At the the study of a defect (r2SCAN, against HSE06's band edges) level, a H interstitial defect in ilmenite-type zinc metatitanate shows an E$_{f}$(defect) at E$_{F}$ = (E$_{V}$ + E$_{C}$)/2 for the most favorable chemical potentials of 0.44 eV.

At the LDA level, IrMg$_{2}$Si (space group P6$_{3}$/mmc) shows a volume per atom of 16.0 Å³/atom.

According to r2SCAN, LaTaSi3 (space group P63/mmc) has a bulk modulus B of 126 GPa.

At the r2SCAN level, Ca2MgPd2 (space group Immm) shows a rigidity modulus of 26 GPa and an elastic modulus (E) of 68 GPa.